Calculated properties

We ran r2SCAN shifted to the HSE06 gap on LiTiNiAl [#216] and found that its coefficient of direct absorption for 589 nm light is 62 per μm and its ideal solar cell efficiency for a 0.5 μm thick absorber with direct absorption only is 20.6 %. When La3CO2 [#71] is calculated with DFT (r2SCAN), the C44 is 48.0 GPa, the C55 is 76.2 GPa and the C66 is 62.5 GPa.